Calculated properties

- SnGeBi2Sb2Te8 (space group Cm): PET-MAD-S 1.6 (machine-learned potential) (remark: doubtful: it includes the strain energy of another functional's geometry) energy of mixing from SnGeBi4Te8 and SnGeSb4Te8 in the Cm structure 0.293 meV/atom
- SnGeBiSb3Te8 (space group Cm): PET-MAD-S 1.6 (machine-learned potential) (remark: doubtful: it includes the strain energy of another functional's geometry) energy of mixing from SnGeBi4Te8 and SnGeSb4Te8 in the Cm structure 1.045 meV/atom